DFT results

compound	symmetry	system	theory	remark	E_f [eV]
TbCuSi	P63/mmc	neutral Cu vacancy, 24-atom cell, from the pure elements	DFT-PBEsol	-	1.3
CsNa2H2F	Immm	neutral H vacancy, 30-atom cell, from the pure elements	SevenNet-0 (machine-learned potential)	doubtful: it relaxed to a cell whose proportions differ from the given one's by over 8%	0.3
Au4Ag3Bi	Pmma	neutral Au-on-Ag antisite (site 3 of 3), 32-atom cell, from the pure elements	DFT-PBEsol	doubtful: the cell, or its vacuum, may be too small for this result	0.0
MoZrCN	P3	neutral antisite Mo on the Zr sublattice (Mo_{Zr}) (3-fold site), 36-atom host supercell, chemical potentials taken from the elemental phases	MS1	doubtful: it includes the strain energy of another functional's geometry	1.0
Ti6AuAs2	P31m	neutral Ti vacancy (6-fold site), 27-atom cell, from the pure elements	DFT-PBEsol	-	1.5
Co₁₂MoNb₂Ta	I4mm	neutral antisite Mo on the Co sublattice (Mo_{Co}) (site 3 of 4), 32-atom host supercell, chemical potentials taken from the elemental phases	PET-OMat-S (machine-learned potential)	-	1.1
Cr₂W₃VB₄	C2	neutral W monovacancy (v_{W}) (site 1 of 2), 30-atom host supercell, chemical potentials taken from the elemental phases	DFT-r2SCAN	-	3.0
KPbP	P63mc	neutral Pb vacancy, 24-atom cell, from the pure elements	vdW-DF2	doubtful: it includes the strain energy of another functional's geometry	2.1
VBa₂N₃	Cmcm	neutral N monovacancy (v_{N}) (5-fold site), 36-atom host supercell, chemical potentials taken from the elemental phases	DFT-r2SCAN	-	2.7
PtSc₆P₂Se₃	P1̄	neutral antisite Pt on the P sublattice (Pt_{P}), 36-atom host supercell, chemical potentials taken from the elemental phases	r²SCAN+D3(BJ)	-	1.6
Ga₄ZnAu₃La₂	P4̄m2	neutral antisite La on the Au sublattice (La_{Au}) (4-fold site), 30-atom host supercell, chemical potentials taken from the elemental phases	DFT-r2SCAN	-	2.0
MnCoPt6	P4/mmm	neutral Co-on-Pt antisite (next to 4 Co and 8 Pt), 32-atom cell, from the pure elements	PET-OMat-S (machine-learned potential)	not the ground state	0.0
Hf₈C₃N₃	P1̄	neutral C monovacancy (V_{C}) (site 1 of 2), 28-atom host supercell, chemical potentials taken from the elemental phases	MS1	doubtful: it includes the strain energy of another functional's geometry	1.6
PtRuO₄	P2₁/c	neutral N interstitial (Nᵢ), 24-atom host supercell, chemical potentials taken from the elemental phases	MACE-MPA-0 (machine-learned potential)	-	3.2
Au₂RuZr	P4/mmm	neutral antisite Au on the Zr sublattice (Au_{Zr}), 32-atom host supercell, chemical potentials taken from the elemental phases	WC	doubtful: it includes the strain energy of another functional's geometry	3.2
Al₄Ru₅Ti	P4/mmm	neutral antisite Ru on the Al sublattice (Ru_{Al}) (site 1 of 2), 40-atom host supercell, chemical potentials taken from the elemental phases	DFT-r2SCAN	doubtful	2.3
Bi₃Ga₃Zr₁₀	P6̄2m	neutral antisite Bi on the Zr sublattice (Bi_{Zr}) (next to 3 Bi, 2 Ga and 10 Zr), 32-atom host supercell, chemical potentials taken from the elemental phases	PET-MAD-S 1.6 (machine-learned potential)	-	2.1
Cu₂PdSe₄	Imma	neutral antisite Se on the Pd sublattice (Se_{Pd}), 28-atom host supercell, chemical potentials taken from the elemental phases	MACE-MPA-0 (machine-learned potential)	-	1.4
Ir₇Ru	Fm3̄m	neutral Ru monovacancy (V_{Ru}), 32-atom simulation cell, Ir-rich chemical potentials	PET-OMat-S (machine-learned potential)	-	1.3
In₂Cu₉Sc	C2/m	neutral Cu monovacancy (V_{Cu}) (site 3 of 3), 36-atom host supercell, chemical potentials taken from the elemental phases	optB88-vdW	doubtful: it includes the strain energy of another functional's geometry	1.0
CaMgCu2P2	P-3m1	neutral P interstitial, 24-atom cell, from the pure elements	DFT-PBEsol	-	1.9
YFe3Ni2	P6/mmm	neutral Y vacancy, 36-atom cell, from the pure elements	r²SCAN+rVV10	-	4.5
InAu	P2₁/m	neutral In monovacancy (V_{In}), 24-atom simulation cell, Au-rich chemical potentials	DFT-r2SCAN	-	0.7
Al₄PtCoRu₂	Cmmm	neutral antisite Ru on the Pt sublattice (Ru_{Pt}), 32-atom host supercell, chemical potentials taken from the elemental phases	DFT-r2SCAN	-	1.0
Cu₂PtRh	P4/mmm	neutral Cu monovacancy (V_{Cu}), 32-atom host supercell, chemical potentials taken from the elemental phases	DFT-HSE06	doubtful: it includes the strain energy of another functional's geometry	1.7
Re₃HfS₄Te₄	R3m	neutral Hf interstitial (Hfᵢ), 24-atom host supercell, chemical potentials taken from the elemental phases	TM	doubtful: it includes the strain energy of another functional's geometry	0.1
WC-type ZrSe	-	neutral antisite Se on the Zr sublattice (Se_{Zr}), 54-atom simulation cell, Se-rich chemical potentials	DFT-HSE06	doubtful: it includes the strain energy of another functional's geometry	1.6
RhIr₃	C2/m	neutral Ir monovacancy (V_{Ir}) (site 3 of 3), 32-atom simulation cell, Ir-rich chemical potentials	DFT-PBEsol	-	2.1
Ca2Pd3Sb2	C2/m	neutral Sb vacancy, 28-atom cell, from the pure elements	DFT-r2SCAN	-	2.2
Zn₆SeTe₅	Pm	neutral antisite Zn on the Te sublattice (Zn_{Te}) (site 2 of 5), 24-atom host supercell, chemical potentials taken from the elemental phases	optPBE-vdW	doubtful: it includes the strain energy of another functional's geometry	2.7
PdIr₃Ca₂Ge₄	P4̄m2	neutral O interstitial (Oᵢ), 30-atom host supercell, chemical potentials taken from the elemental phases	DFT-HSE06	doubtful: it includes the strain energy of another functional's geometry	-1.6
Fe₂Cu₂Ba₃O₅Se₂	I4/mmm	neutral Se monovacancy (V_{Se}), 28-atom host supercell, chemical potentials taken from the elemental phases	AM05	not the ground state; doubtful: it includes the strain energy of another functional's geometry	2.9